Computed values

Task: estimate the r²SCAN result for a Ga vacancy decorated with 2 H atoms near the Al2O3/GaN(0001) interface (0.8 Å from the Al2O3/Ga-face GaN(0001) interface (interface 1), on the GaN side) (remark: one site in one model; not checked against measurements).
Answer: total detachment energy of 2 H to free atoms at unchanged charge state -1 9.60 eV and binding energy relative to 2 free H atoms (positive if bound), Fermi level at mid-gap of GaN 9.60 eV